DFT results

Q: What does hybrid DFT (HSE06) give for interstitial H next to interstitial O in diamond cubic Si [Fd-3m] (charge 0, spin 1/2, about Cs symmetry, nucleus: Si with 1 O at 1.65 Å and 3 Si at 2.33 to 2.35 Å, 4.47 Å from the atom with the most spin) (remark: this charge is never the stable one; probably depends on the cell's size; the isotropic part lacks core polarization)?
A: The ²⁹Si Fermi contact term is -17.6 MHz and the b(²⁹Si) (A∥ = a + 2b) is -0.69 MHz.

Q: What does PBEsol on HSE06 geometries give for the B_Si–B_Si center in alpha-quartz SiO2 (charge -1, spin 1/2, about C1 symmetry, nucleus: Si with 4 O at 1.59 to 1.63 Å, 3.42 Å from the atom with the most spin) (remark: the isotropic part lacks core polarization)?
A: The ²⁹Si Fermi contact term is 3.34 MHz and the b(²⁹Si) (A∥ = a + 2b) is -0.54 MHz.

Q: What does DD-PBE0 on HSE06 geometries give for C on Si's site in beta-Si3N4 [P63/m] (charge +1, spin 1/2, about Cs symmetry, nucleus: Si with 4 N at 1.72 to 1.73 Å, 1.72 Å from the atom with the most spin) (remark: the isotropic part lacks core polarization)?
A: The ²⁹Si Fermi contact term is 30.4 MHz and the b(²⁹Si) (A∥ = a + 2b) is 0.69 MHz.

Q: What does r2SCAN on HSE06 geometries give for Si_i in 4H-SiC (4H polytype, charge -1, spin 1/2, about C1 symmetry, nucleus: Si with 4 C at 1.88 to 1.92 Å, 2.91 Å from the atom with the most spin) (remark: this charge is never the stable one; the isotropic part lacks core polarization)?
A: The ²⁹Si Fermi contact term is -2.47 MHz and the b(²⁹Si) (A∥ = a + 2b) is -1.05 MHz.

Q: What does r2SCAN on HSE06 geometries give for the v_Si–v_O center in Si2N2O [Cmc21, orthorhombic] (charge 0, spin 1, about C1 symmetry, nucleus: Si with 1 O at 1.62 Å and 3 N at 1.70 to 1.74 Å, 3.4 Å from the atom with the most spin) (remark: the ground state is unsure; the isotropic part lacks core polarization)?
A: The ²⁹Si Fermi contact term is 17.0 MHz and the b(²⁹Si) (A∥ = a + 2b) is -0.73 MHz.